- Gd3ScS (space group Pm-3m, cubic): MACE-MPA-0 (machine-learned potential) lowest zone-center optical phonon frequency (negative if imaginary) 39.16 cm-1
- TiRhNiCu (space group Pmmm, orthorhombic): r²SCAN lowest zone-center optical phonon frequency (negative if imaginary) 165.2 cm-1
- ZrAgGa2 (space group P4/mmm, tetragonal), pressure: 1.5 GPa: SG4 lowest zone-center optical phonon frequency (negative if imaginary) 100.5 cm-1
- Ba3Lu4O9 (space group R3, rhombohedral), under biaxial strain of -1.2% in the (10-10) plane: r²SCAN lowest zone-center optical phonon frequency (negative if imaginary) 40.64 cm-1, relative permittivity εr (electronic contribution, averaged over directions) 4.035, isotropically averaged refractive index n(λ → ∞) 2.009